{"compound": "4H-SiC", "system": "substitutional Mn on the Si site, 4H polytype, charge +1, spin 1, on the hexagonal site of Si, about C3v symmetry, nucleus: Mn with 4 C at 1.91 to 1.92 Å, part of the defect and with the most spin", "method": "HSE", "remark": "transition-metal guests' couplings missed their lab check; may be spin-contaminated; the orbital term is left out, and may be large", "⁵⁵Mn A-tensor principal component (smallest in magnitude) [MHz]": -65.3, "principal value of A(⁵⁵Mn) with the second-largest magnitude [MHz]": -67.4, "strongest principal component of the manganese-55 hyperfine interaction [MHz]": -67.4, "⁵⁵Mn A_iso (core-polarisation contribution) [MHz]": -345}
{"compound": "monoclinic ZnGaInO4", "space_group": "P2/m, monoclinic", "system": "substitutional Mn on the Ga site, Ga and Zn ordered in rows, charge +2, spin 1, about Cs symmetry, nucleus: Mn with 5 O at 1.67 to 2.09 Å, part of the defect and with the most spin", "method": "HSE", "remark": "transition-metal guests' couplings missed their lab check; the orbital term is left out, and may be large", "⁵⁵Mn A-tensor principal component (smallest in magnitude) [MHz]": 0.33, "principal value of A(⁵⁵Mn) with the second-largest magnitude [MHz]": -154, "strongest principal component of the manganese-55 hyperfine interaction [MHz]": -162, "⁵⁵Mn A_iso (core-polarisation contribution) [MHz]": -253}
{"compound": "beta-Ga2O3", "space_group": "C2/m, monoclinic", "system": "substitutional Mn on the Ga site, charge +1, spin 3/2, on the Ga site with 6 O at a mean 2.00 Å, about Cs symmetry, nucleus: Mn with 6 O at 1.87 to 1.97 Å, part of the defect and with the most spin", "method": "HSE", "remark": "transition-metal guests' couplings missed their lab check; the orbital term is left out, and may be large", "⁵⁵Mn A-tensor principal component (smallest in magnitude) [MHz]": -115, "principal value of A(⁵⁵Mn) with the second-largest magnitude [MHz]": -126, "strongest principal component of the manganese-55 hyperfine interaction [MHz]": -128, "⁵⁵Mn A_iso (core-polarisation contribution) [MHz]": -258}
{"compound": "diamond cubic Si", "system": "interstitial Mn atom, charge 0, spin 3/2, about C3v symmetry, nucleus: Mn with 10 Si at 2.42 to 2.79 Å, part of the defect and with the most spin", "method": "HSE", "remark": "transition-metal guests' couplings missed their lab check; the orbital term is left out, and may be large", "⁵⁵Mn A-tensor principal component (smallest in magnitude) [MHz]": -127, "principal value of A(⁵⁵Mn) with the second-largest magnitude [MHz]": -152, "strongest principal component of the manganese-55 hyperfine interaction [MHz]": -152, "⁵⁵Mn A_iso (core-polarisation contribution) [MHz]": -290}